ωB97M-V//ωB97X-D3(BJ) predicts that gaseous Mo(PF3)2 (name: bis(trifluorophosphine)molybdenum) (remark: a ground state's spin is unsure) has a ground state multiplicity M of 3.

ωB97M-V//ωB97X-D3(BJ) gives gaseous TiCl2(NMe2)⁻ (anion of: dichloro(dimethylamido)titanium) a ground state multiplicity M of 3.

ωB97M-V//ωB97X-D3(BJ) predicts that gaseous CCl2I⁻ (anion of: dichloroiodomethyl radical) has a ground state multiplicity M of 1.

ωB97M-V//ωB97X-D3(BJ) predicts that gaseous Mo(OSi(OSiH3)3)(OH)Br2 has a multiplicity of the most stable spin state of 3.

ωB97M-V//ωB97X-D3(BJ) predicts that gaseous IrCp(thf)⁺ (cation of: (cyclopentadienyl)(tetrahydrofuran)iridium) has a ground state multiplicity M of 2.

ωB97M-V//PBE0-D3(BJ) predicts that gaseous Cr(CO)5(SMe2) has an electronic ground-state spin multiplicity of 1.

ωB97M-V//ωB97X-D3(BJ) gives gaseous RhCp(PMe3)⁻ (anion of: (cyclopentadienyl)(trimethylphosphine)rhodium) a ground state multiplicity M of 2.

ωB97M-V//ωB97X-D3(BJ) gives gaseous CHFBr⁻ (anion of: bromofluoromethyl radical) a ground state multiplicity M of 1.

ωB97M-V//ωB97X-D3(BJ) gives gaseous Ta(NtBu)Br2⁻ (anion of: dibromo(tert-butylimido)tantalum) (remark: a ground state's spin is unsure; spin-contaminated) a ground state multiplicity M of 1.

ωB97M-V//ωB97X-D3(BJ) gives gaseous Ir(iPr-amd)(CO)⁺ (cation of: carbonyl(N,N'-diisopropylacetamidinato)iridium) a ground state multiplicity M of 2.

ωB97M-V//ωB97X-D3(BJ) gives gaseous Co(EtCp)⁻ (anion of: (ethylcyclopentadienyl)cobalt) a ground state multiplicity M of 4.

ωB97M-V//ωB97X-D3(BJ) predicts that gaseous Mo(C6H6)(CO)2⁻ (anion of: (benzene)dicarbonylmolybdenum) has a ground state multiplicity M of 2.